First-principles data

| formula | system | method | remark | result |
|---|---|---|---|---|
| a-Ga-Zn-O (cation ratio Ga:Zn = 2:1) | Ga atom (bonded to 4 O; 3.98 Å from the defect) at interstitial H (charge +1; as a hydroxyl; nearest metals Zn at 2.3 Å, Ga at 2.4 Å, Zn at 2.8 Å, Ga at 3.0 Å and Ga at 3.1 Å) | LAK on r2SCAN geometries | such values missed their lab check; a learned potential made the glass | NQCC C_Q for Ga-71 14.9 MHz |
| hydroxylated monoclinic ZrO2(-111), with 4.5 bridging OH per nm² | surface Zr atom (bonded to 7 O, and to F of the adsorbate; 1.5 Å below the adsorbate-free surface's top heavy atom) beside intact adsorbed HF, coverage 0.75 per nm² | r2SCAN ΔSCF on r2SCAN+rVV10 geometries | its lab check passed, but had no case like this; at best metastable, as a reacted form is lower; less sure for a transition metal in a compound | XPS chemical shift of Zr 3d5/2 from the substrate component 0.38 eV; initial-state part of BE(Zr 3d5/2) − BE(substrate Zr 3d5/2) 0.28 eV; final-state contribution to the Zr 3d5/2 core-level shift relative to the substrate peak 0.10 eV |
| α-cristobalite SiO2(101) surface with 4.9 single silanol groups per nm² | band of the bend of OH bonded to Si (mixed with the Si-O stretch of OH bonded to Si; motion of the slab's own bonds; 4 modes per cell) at the reacting site before the step O-H* + RuCpEt(CO)2 → O-Ru(C5H5)(CO)2* + C2H6, 1.6 nm² cell | r2SCAN+rVV10 | such values missed their lab check in r2SCAN+rVV10 | ω_harm (lowest mode of the band) 980 cm⁻¹; highest harmonic frequency in the band 985 cm⁻¹ |
| hafnon (HfSiO4) | P substitutional on Si paired with a La substitutional on Hf, charge 0, C2v symmetry | RPBE at r2SCAN's lattice | - | average distance between the defect P atom and 4 neighboring O atoms 1.543 Å |
| non-crystalline In–Ga–Zn oxide with [In]:[Ga]:[Zn] = 1:1:2 | O atom (neighbours Ga at 1.87 Å (which has 4 O), Zn at 1.98 Å (4 O), In at 2.12 Å (4 O), Zn at 2.20 Å (5 O); 3.85 Å from the defect) at an O vacancy holding one H (charge 0; as H on metal; the missing O was bonded to 2 In and 2 Zn; nearest metals In at 2.0 Å, Zn at 2.1 Å, In at 2.2 Å, Zn at 2.2 Å and Zn at 3.5 Å) | LAK on r2SCAN geometries | not checked against measurements; a learned potential made the glass; this form is never the stable one in HSE06 | A_iso(¹⁷O) -58.7 MHz; ¹⁷O hyperfine tensor eigenvalue closest to zero -48.8 MHz; ¹⁷O hyperfine tensor eigenvalue of second-largest magnitude -49.1 MHz; ¹⁷O hyperfine tensor eigenvalue of greatest magnitude -78.1 MHz |
| a-Ga-Zn-O (cation ratio Ga:Zn = 1:5) | O atom (neighbours Ga at 1.84 Å (which has 4 O), Zn at 1.90 Å (4 O), Zn at 1.96 Å (4 O); 3.99 Å from the defect) at an O vacancy holding two H (charge 0; as two H on metals; the missing O was bonded to 4 Zn; nearest metals Zn at 1.6 Å, Zn at 2.1 Å, Zn at 2.1 Å, Zn at 2.7 Å and Zn at 3.5 Å) | LAK on r2SCAN geometries | such values missed their lab check; a learned potential made the glass; includes a lasting rearrangement of the glass | C_Q (e²qQ/h) of ¹⁷O 4.16 MHz; EFG asymmetry parameter η 0.53 |
| dissociation of AsCl2(NiPr2) into AsCl(NiPr2) and Cl in the gas phase | - | r2SCAN-D4//ωB97X-D3(BJ) | not checked against measurements | bond cleavage energy at 0 K 3.31 eV |
| second saddle point for aqueous scission of the Sn-O bond in SnF3-OSi(OH)3 by H3PO4 (Sn silicate cluster model) | 3 further explicit waters, etchant at 1 mol/L, a path on which the metal first binds the new group; at this point: H transfer | ωB97M-V/SMD//B3LYP-D4 | - | Sn–O(leaving group) Wiberg bond index 0.38; IAO net charge q(Sn) of the central atom 2.10 e; intrinsic atomic orbital (IAO) charge of the departing oxygen -0.92 e |
| the reaction Ti(N(CH3)2)3(Cp)* → Ti(N(CH3)2)2(Cp)* + N(CH3)2* on Si-terminated C54-TiSi2(111) precovered with 8.8 Cl per nm² | 1.82 nm² cell | harmonic transition-state theory on r2SCAN+rVV10//rev-vdW-DF2 | the same calculation in rev-vdW-DF2 missed its lab check on clean surfaces' barriers; the surface itself rearranges; the layer rearranges into a lower form than its reference; an adsorbed state may be short-lived; counts from the reactant's rearranged layer; the top may be too high, as its layer is in a higher form than the reactant's; may include a further rebuilding of the surface; may be too fast, as any rise to the separated fragments isn't counted | log10 of the forward rate coefficient in s⁻¹ at 200 °C 0.7; log10 of the forward rate coefficient in s⁻¹ at 300 °C 2.4; log10 of the forward rate coefficient in s⁻¹ at 400 °C 3.6 |
| bare Ge(100), with buckled dimers (p(2×2)) | C atom (in CH3; bonded to 3 H, and to Ge of the surface) of the adsorbed product of the step AlMe3 → AlMe2* + Me*, coverage 0.78 per nm² | r2SCAN+rVV10 | the product may have lower forms | interatomic distance between bonded C and H atoms 1.09 Å; C–Ge bond length to the surface 1.97 Å; height above the topmost non-hydrogen atom of the adsorbate-free surface 1.4 Å |
| reaction Al(CH3)3* → Al(CH3)2* + CH3* on Al/Ni-terminated NiAl(110) precovered with 2.4 dmap per nm² | 1.64 nm² cell, dmap: 1-dimethylamino-2-propoxide | rev-vdW-DF2 | this method missed its lab check on clean surfaces' barriers; the layer has a lower arrangement that the search missed; the saddle has no imaginary mode on a rigid slab; it binds differently on the clean surface; the clean surface's cell may differ in width | difference in gas-referenced transition-state energy between the covered and clean surfaces (covered − clean) 0.65 eV |
| substitutional indium (In_Hf) near the interface in an amorphous HfO2-on-InGa3Zn2O8 stack, both layers amorphous | 5.7 Å into the amorphous HfO2 from interface 2, at a site bonded to 7 O | HISS | one site in one model; a metastable level in HSE06; involves a charge at which the stack's own anions bond to each other; not converged with the cell's size; the same calculation in HSE06 missed its lab check | Fermi level above the amorphous InGa3Zn2O8 VBM at which charge states +1 and 0 have equal formation energy 2.09 eV |